| formula | space group | method | remark | result |
|---|---|---|---|---|
| MgRbBO₃ | P2₁3 | DFT-r2SCAN | signs depend on the cell's orientation | nonlinear optical coefficient d14 0.27 pm/V |
| Sn₂Zn₃O₇ | Cmc2₁ | DFT-r2SCAN | signs depend on the cell's orientation | nonlinear optical coefficient d33 -2.06 pm/V; nonlinear optical coefficient d32 1.16 pm/V; nonlinear optical coefficient d31 1.08 pm/V |
| C₂H₄AgN₅O₅ | Cc | DFT-r2SCAN | signs depend on the cell's orientation | nonlinear optical coefficient d11 -3.75 pm/V; nonlinear optical coefficient d13 -1.30 pm/V; nonlinear optical coefficient d31 -1.24 pm/V; nonlinear optical coefficient d33 1.07 pm/V; nonlinear optical coefficient d12 -0.94 pm/V; nonlinear optical coefficient d32 0.89 pm/V |
| InBiS₃ | Ama2 | DFT-r2SCAN | signs depend on the cell's orientation | nonlinear optical coefficient d33 -15.6 pm/V; nonlinear optical coefficient d32 -4.66 pm/V; nonlinear optical coefficient d31 -1.22 pm/V |